| compound | case | functional | remark | result |
|---|---|---|---|---|
| wurtzite-type GaN with zinc substituted on 25% and tin on 25% of the cation sites | stress-free, one quasi-random Ga24Zn12Sn12N48 cell | r²SCAN+rVV10 | - | effective coordination number of Ga 3.9; mean bond length around Ga 1.954 Å; effective coordination number of Zn 3.9; mean bond length around Zn 2.029 Å; effective coordination number of Sn 3.9; mean bond length around Sn 2.057 Å |
| Pb adatom on freestanding h-BN (monolayer) with a four-atom pore, made by removing one N and its three neighbours, with each of the 6 rim atoms capped by a single H | - | r²SCAN+rVV10 | this method missed its lab check | E_ads at the most favorable site, referenced to the isolated atom, positive for binding 0.67 eV; penetration transition-state energy vs. free atom 1.30 eV; energy change on moving one Pb atom from the bulk to its most stable site 2.43 eV; energy of the penetration transition state referenced to bulk Pb 4.40 eV; lowest-energy-site energy with respect to an adatom on the pristine monolayer -0.14 eV; energy relative to an adatom on the pristine sheet at the transition state for passing through 1.83 eV |